1. α-NbO2 (space group I41/a), hydrogen replacing oxygen (H(O)), 16f site, 3-fold Nb coordination, ⟨d⟩ = 2.04 Å: r²SCAN distance from the H atom to its nearest neighbour, Nb (charge +1) 1.91 Å, displacement of the H atom from the lattice site (charge +1) 0.15 Å
2. B-Nb2O5 (space group C2/c), H on O's site, on the 8f site with 2 Nb neighbours at a mean 1.94 Å: DD-RSH-CAM distance from the H atom to its nearest neighbour, Nb (charge +1) 1.92 Å, displacement of the H atom from the lattice site (charge +1) 0.16 Å, distance from the H atom to its nearest neighbour, Nb (charge 0) 1.93 Å, displacement of the H atom from the lattice site (charge 0) 0.09 Å